Calculated properties

According to r²SCAN+rVV10, germanium disulfide (P4_2/nmc, no. 137) has a magnetic moment of 0.00 Bohr magnetons per atom. According to DFT (r2SCAN), BiLa3O4Se3 (Amm2, no. 38) has a Wulff shape elongation of 1.08, an equilibrium morphology flatness of 1.16, a proportion of the equilibrium particle surface occupied by the dominant facet type of 44 %, a mean surface energy of the equilibrium morphology of 0.65 J/m2, a 5 nm particle formation energy of -2.450 eV per atom and a sphericity of the Wulff shape of 0.92. According to DFT (r2SCAN), V2InNa3O8 (C2/m, no. 12) has a cell volume per atom of 13.2 Å3/atom. At the DFT (r2SCAN) level, Sc2MgO4 (Fd-3m, no. 227) shows a volumetric mass density of 3.54 g/cm³ and a cohesive energy per atom of 6.58 eV per atom.